DFT results

r2SCAN+D3(BJ) gives IBrCl2 [P-1] (at 2 GPa) a calculated E<sub>g</sub> (direct) of 1.530 eV. r2SCANh gives AlAsGaSb [Pmm2, no. 25] a calculated E<sub>g</sub> (direct) of 1.093 eV.